Calculated properties

HSE06 predicts that a B substitutional on Al in corundum (Al2O3) (remark: further charges may be stable) has a (2+/3+) triple donor level above the valence band of 0.22 eV, a (2+/3+) triple donor level below the conduction band of 7.88 eV, a (+/2+) double donor level above the valence band of 0.32 eV, a (+/2+) double donor level below the conduction band of 7.78 eV, a (0/+) donor level above the valence band of 0.96 eV and a donor ionization energy (0/+) of 7.14 eV.
r2SCAN+rVV10 gives a neutral Li-site vacancy in TiCr2LiSe6 [P-3m1] (Li-rich regime) a formation energy without structural relaxation of 2.46 eV and a variation of the total magnetic moment of 0.8 μ_B.
r2SCAN with HSE06 band edges predicts that N vacancy in Mg2PN3 [Cmc21] (site 8b at 0.14 0.2 0.55, in the growth that favours it most) (remark: further charges may be stable) has a defect formation energy at the valence band maximum (q = -3) of 16.62 eV.
r2SCAN with HSE06 band edges predicts that Sb on Ge's site in BeGeN2 [I-42d] (in equilibrium with the phases into which the crystal would decompose) (remark: further charges may be stable) has a defect formation energy E^f for a mid-gap Fermi level of 2.79 eV.